DFT results

hexagonal SnO2 (#194); PBE; formation energy: -0.97 eV per atom [measured: SnO2 (tetragonal, P42/mnm): formation enthalpy = -580.7 kJ/mol (298 K)]
orthorhombic TeMoO6 (#25); PBE; formation energy: -1.30 eV per atom